InGaPSb (space group No. 160) | PET-OMat-S (machine-learned potential) | single-crystal elastic constant C44: 25.02 GPa | ν_VRH: 0.256 | estimated Vickers hardness (empirical correlation): 4.421 GPa | aggregate compressional wave velocity V_P: 4.238 km s⁻¹ | isotropic aggregate V_S: 2.425 km s⁻¹ | Debye temperature from elastic wave velocities: 263.8 K
Tm₂RuCo₂Si₅ (thulium ruthenium cobalt silicide) (space group No. 72) | PBE | formation energy from the elements: -0.8 eV/atom
Na₄HgAs₂ (sodium mercury arsenide) (space group No. 166) | PBEsol | conduction-band effective mass: 0.17 m0
AlB₅P₆ (space group No. 6) | rev-vdW-DF2 | harmonic mean of the directional hole effective masses: 0.352 m0
Co6ZnGeC2 (space group P4/mmm) | PBEsol | formation energy from the elements: -0.1 eV/atom
Cu-Al compound CuAl₃ (space group No. 12) | LAK | atomic volume: 15 A^3/atom
omeiite (OsAs2) (space group Pnnm) | B3LYP | computed E_g (direct): 1.959 eV
rock-salt HfN | PBEsol | DOS near E_F (about ±0.2 eV): 0.298 states/eV per atom
PbMgCdSn₂S₅ (space group No. 38) | PBEsol (remark: doubtful: it includes the strain energy of another functional's geometry) | energy difference ΔE with respect to the I4mm arrangement having 40% dissimilar-atom pairs: 1.251 meV/atom
GaAlNP (space group No. 156), biaxially strained by +0.8% in the (0001) plane | SevenNet-l3i5 (machine-learned potential) | lowest optical phonon frequency at Γ (imaginary shown as negative): 56.19 cm⁻¹
Ge2Bi3SbTe8, sheet, -1.5% biaxial strain in its plane | HSE06@PBE | computed E_g (direct): 1.412 eV
Rh-Co-Ni compound RhCo₄Ni (space group No. 8), (001) biaxial strain, ε_∥ = +3%, ε_⊥ = 0 | PBE | DOS near E_F (about ±0.2 eV): 1.066 states/eV per atom | spin polarization near the Fermi level: -62.67 % | largest single-site spin moment (m_max): 1.796 μB | mean in-plane stress σ_∥ (positive = tensile): 12.03 GPa
CaNiP₂O₇ (space group No. 2) | PBE+U | computed E_g sampled on the k-grid (possibly larger than the full-zone gap, set to 0 when less than 0.1 eV): 4.17 eV
HfTiTaN₃ (hafnium titanium tantalum nitride) (space group No. 164) | PET-OMAD-S (machine-learned potential) | atomic volume: 10 A^3/atom
YAlO₃ (yttrium aluminum oxide) (space group No. 155), +2.4% uniaxial deformation along [1-100] | HSE06 | computed bandgap energy: 5.8 eV
Mo₂S₃Se, 2D sheet, -1.2% in-plane biaxial strain | r²SCAN (remark: doubtful) | valence band maximum below the vacuum level: 6.1 eV
HfMoS4 (space group Pm) | PBE+D3(BJ) | average Hf-site bond length (6 nearest neighbors): 2.527 Å
Mg₅Zn₂O₇ (magnesium zinc oxide) (space group No. 12) | PBE+D3(BJ) (remark: doubtful: the cell isn't fully relaxed) | atomic volume: 10 A^3/atom
Sn₄Si₃C (space group No. 6) | PET-OMAD-S (machine-learned potential) | incompressibility: 59 GPa
SnSe₂ (tin selenide), 2D sheet | PBEsol | electron affinity χ: 5.2 eV
B2 TiRu (space group Pm-3m) | SevenNet-0 (machine-learned potential) (remark: without LO-TO splitting) | top zone-centre optical mode: 148 cm⁻¹
In3AlO6 (space group R3) | SevenNet-l3i5 (machine-learned potential) | lowest optical phonon frequency at Γ (imaginary shown as negative): 129.7 cm⁻¹
In2Ga2NAs3 (space group Pm) | MACE-MPA-0+D3(BJ) (machine-learned potential) | shear modulus (VRH average): 26.01 GPa | aggregate Young's modulus Y (VRH): 68.99 GPa
Lu2Si2O7 (space group P21/m) | vdW-DF-cx (remark: doubtful: it includes the strain energy of another functional's geometry) | formation energy from the elements: -3.3 eV/atom